Computed values

## L1₂-ordered Pt3Ag, Si_Ag center, 1-in-8 replacement
r2SCAN+SOC results
substitution energy: -1.15 eV

## Mg3Cd3S2Se4 in P3m1, Br substituting for S (next to 4 Mg), 1 in 8
PET-OMat-S (machine-learned potential) results
substitution energy: 0.64 eV

## InBiTe2 in R3m, #160, Cd_In center, 1-in-7 replacement
r2SCAN meta-GGA results
substitution energy: 0.57 eV

## Cs2PdHgBr6 in I4/mmm, #139, Cl_Br center (next to 1 Pd), 1-in-24 replacement
WC results
remark: doubtful: it includes the strain energy of another functional's geometry
substitution energy: -0.20 eV

## BaScCuSe3 in Cmcm, Br substituting for Se (4-fold site), 1 in 18
HSE06 hybrid DFT results
substitution energy: 1.12 eV

## InAlP2 in I-42d, #122, Zn_In center, 1-in-8 replacement
HSE06 hybrid DFT results
remark: doubtful: it includes the strain energy of another functional's geometry
substitution energy: 1.30 eV

## TaWS4 in R3m, #160, As_S center (site 4 of 4), 1-in-16 replacement
PET-MAD-S 1.6 (machine-learned potential) results
remark: doubtful: it includes the strain energy of another functional's geometry
substitution energy: 2.29 eV

## D019 MoCo3 in P63/mmc, Nb substituting for Co, 1 in 18
DFT (PBEsol) results
substitution energy: 1.34 eV

## CaMg6La in P-6m2, #187, Pb_Mg center (site 1 of 2), 1-in-36 replacement
r2SCAN meta-GGA results
substitution energy: -1.06 eV

## WGe2 in I4/mmm, #139, Au_W center, 1-in-9 replacement
DFT-LDA results
remark: doubtful: it includes the strain energy of another functional's geometry
substitution energy: 2.13 eV

## LiNbO3-type MgTiO3, Ge_Ti center, 1-in-8 replacement
DFT (PBEsol) results
substitution energy: 4.35 eV

## Hg2Zn2S3Te in Pm, Sb substituting for Te (next to 3 Hg and 1 Zn), 1 in 4
DFT-LDA results
remark: doubtful: it includes the strain energy of another functional's geometry
substitution energy: 0.71 eV